Calculated properties

According to DFT-HSE06, Li2SrGeS4 [I-42m] has a calculated smallest direct band-gap energy Eg,dir of 3.24 eV. In the lab, it shows a band gap of 3.75 eV (tetragonal).